First-principles data

Calculations on W23Rh48Ir [Pm] with DFT (r2SCAN) yield a volume per atom of 14.3 Å3/atom.
Calculations on CsC4O3N2H4Br [P21/c] with hybrid DFT (HSE06) yield a calculated minimum vertical gap between the valence and conduction bands of 4.44 eV.
With r2SCAN+U, we obtain for Li3Ti2V3O10 [C2/m] a magnetic moment of 0.00 μB/atom.
Calculations on Dy2TeS2 [Pnma] with hybrid DFT (HSE06) (remark: 4f levels left out) yield a calculated minimum vertical gap between the valence and conduction bands of 0.70 eV.
With DFT (r2SCAN), we obtain for PdBe2 [Fddd] a volume per atom of 10.3 Å3/atom.
Calculations on SrLa2Se4 [I-42d] with hybrid DFT (HSE06) yield a calculated band gap of 2.65 eV.
With DFT (PBEsol), we obtain for the Hf11N12(2 -3 0) surface [P-1] an electron work function of 2.36 eV.
Calculations on La2CuInS5 [Pnma] with hybrid DFT (HSE06) yield a calculated minimum vertical gap between the valence and conduction bands of 1.87 eV and a calculated E_gap with SO coupling of 1.84 eV.
With DFT (r2SCAN), we obtain for the (001) surface of BaLaAgTe3 [Cmcm] a surface energy of 0.44 J/m2.
With DFT (r2SCAN), we obtain for Ce2Rh6Be [Fm-3m] a volume per atom of 15.7 Å3/atom.
Calculations on Pb2Bi2Se5 [P-3m1] with r2SCAN+rVV10 yield a K0 of 40 GPa.
With G0W0 from r2SCAN (with r2SCAN's spin-orbit coupling added), we obtain for HfZr2Se6 [P-3m1] a calculated Eg^dir (G0W0+SOC) of 1.88 eV and a calculated G0W0+SOC direct–fundamental gap difference of 0.76 eV.
Calculations on Sr2MgWO6 [I4/m] with HSE06 with spin-orbit coupling where it matters, at 300 K yield an electron density-of-states effective mass (HSE06) of 3.63 mₑ.
Calculations on the AgZnAl2(11-20) surface [R-3m] with DFT (r2SCAN) yield a surface energy of 0.92 J/m2.
With the study of a defect (r2SCAN, against HSE06's band edges), we obtain for Th-site Sb in K2SrTh2Mo6O24 [P-1] a defect formation energy at mid-gap under the most favorable growth conditions of 1.04 eV.
Calculations on CaSn(BO3)2 [R-3] with r2SCAN, without spin-orbit coupling, over all directions yield a conduction-band effective mass of 0.71 mₑ.